DFT results

compound & symmetry & system & functional & remark & result \\
\hline
AuSbS2 & Pnma & - & r²SCAN+D3(BJ) & - & energy at which optical absorption first reaches 10 per micrometre 1.688 eV; reflectivity R(λ = 589 nm) 45.10 %; 589 nm refractive index 4.574; extinction coefficient at 589 nm 1.502; 193 nm refractive index 1.757; extinction coefficient at 193 nm 1.876 \\
PdGeS & #29 & (010) plane strained biaxially by +0.75% & r2SCAN & - & energy at which optical absorption first reaches 10 per micrometre 1.002 eV; reflectivity R(λ = 589 nm) 54.28 %; 589 nm refractive index 4.927; extinction coefficient at 589 nm 2.824; 193 nm refractive index 1.422; extinction coefficient at 193 nm 1.756 \\
ordered GeS$_{0.4}$Se$_{0.2}$Te$_{0.4}$ & #107 & - & r2SCAN & doubtful & energy at which optical absorption first reaches 10 per micrometre 0.843 eV \\
Ca$_5$B$_3$O$_9$F & #8 & - & HSEsol & - & energy at which optical absorption first reaches 10 per micrometre 7.750 eV; reflectivity R(λ = 589 nm) 5.991 %; 589 nm refractive index 1.648; extinction coefficient at 589 nm 0.000; 193 nm refractive index 1.879; extinction coefficient at 193 nm 0.003 \\
titanite-type CaGe$_2$O$_5$ & #15 & - & r2SCAN & - & energy at which optical absorption first reaches 10 per micrometre 5.049 eV; reflectivity R(λ = 589 nm) 9.728 %; 589 nm refractive index 1.907; extinction coefficient at 589 nm 0.000; 193 nm refractive index 2.176; extinction coefficient at 193 nm 0.381 \\
CuAu-I ordered In$_{0.5}$Ga$_{0.5}$As & #115 & - & r²SCAN+D3(BJ) & - & energy at which optical absorption first reaches 10 per micrometre 1.841 eV; reflectivity R(λ = 589 nm) 39.78 %; 589 nm refractive index 4.157; extinction coefficient at 589 nm 1.008; 193 nm refractive index 1.223; extinction coefficient at 193 nm 2.569 \\
Ba3As2S8 & P-3m1 & +0.75% biaxial strain in the (0001) plane & HSE06 & - & energy at which optical absorption first reaches 10 per micrometre 3.986 eV; reflectivity R(λ = 589 nm) 16.07 %; 589 nm refractive index 2.338; extinction coefficient at 589 nm 0.000; 193 nm refractive index 2.878; extinction coefficient at 193 nm 1.281 \\
ordered CsAl$_{0.5}$Ga$_{0.5}$C$_2$O$_6$ & #2 & uniaxially strained by +1% along [100] & mBJ & - & energy at which optical absorption first reaches 10 per micrometre 7.331 eV; reflectivity R(λ = 589 nm) 4.697 %; 589 nm refractive index 1.553; extinction coefficient at 589 nm 0.000; 193 nm refractive index 1.746; extinction coefficient at 193 nm 0.002 \\
Ag2HgSiS4 & Pmn21 & - & PBE0 & - & energy at which optical absorption first reaches 10 per micrometre 3.660 eV; reflectivity R(λ = 589 nm) 18.07 %; 589 nm refractive index 2.479; extinction coefficient at 589 nm 0.000; 193 nm refractive index 2.616; extinction coefficient at 193 nm 1.301 \\
Bi$_2$Ca$_2$Sr$_2$Se & #139 & - & OFR2 & - & energy at which optical absorption first reaches 10 per micrometre 1.495 eV; reflectivity R(λ = 589 nm) 39.84 %; 589 nm refractive index 3.942; extinction coefficient at 589 nm 1.337; 193 nm refractive index 0.928; extinction coefficient at 193 nm 1.310 \\
SrTlF$_3$ & #221 & keeping the TlYbF$_3$ lattice & MS1 & - & energy at which optical absorption first reaches 10 per micrometre 4.894 eV; reflectivity R(λ = 589 nm) 8.245 %; 589 nm refractive index 1.806; extinction coefficient at 589 nm 0.000; 193 nm refractive index 2.024; extinction coefficient at 193 nm 0.960 \\
InB$_3$N$_2$P$_2$ & #25 & (010) plane strained biaxially by +3% & GW (G₀W₀@HSE06) & - & energy at which optical absorption first reaches 10 per micrometre 1.271 eV; reflectivity R(λ = 589 nm) 33.14 %; 589 nm refractive index 3.130; extinction coefficient at 589 nm 1.293; 193 nm refractive index 2.173; extinction coefficient at 193 nm 0.724 \\
Ti2Zr2S7Se & P3m1 & on the lattice of Hf2Zr2S7Se & r²SCAN+D3(BJ) & - & energy at which optical absorption first reaches 10 per micrometre 1.546 eV; reflectivity R(λ = 589 nm) 40.04 %; 589 nm refractive index 3.857; extinction coefficient at 589 nm 1.462; 193 nm refractive index 1.657; extinction coefficient at 193 nm 1.785 \\
Al$_2$GaIn$_3$Sb$_5$P & #8 & - & HSE06 & - & energy at which optical absorption first reaches 10 per micrometre 1.944 eV; reflectivity R(λ = 589 nm) 38.91 %; 589 nm refractive index 4.194; extinction coefficient at 589 nm 0.696; 193 nm refractive index 0.935; extinction coefficient at 193 nm 2.445 \\
Ti2PtNiSi2 & R3m & +1.2% uniaxial strain along [11-20] & PBEsol & - & energy at which optical absorption first reaches 10 per micrometre 1.470 eV; reflectivity R(λ = 589 nm) 58.01 %; 589 nm refractive index 5.482; extinction coefficient at 589 nm 3.194; 193 nm refractive index 1.727; extinction coefficient at 193 nm 2.532 \\
Ga2AlN2P & Imm2 & +1% biaxial strain in the (010) plane, other dimensions held & PBEsol & - & energy at which optical absorption first reaches 10 per micrometre 2.849 eV; reflectivity R(λ = 589 nm) 26.20 %; 589 nm refractive index 3.084; extinction coefficient at 589 nm 0.188; 193 nm refractive index 2.413; extinction coefficient at 193 nm 2.252 \\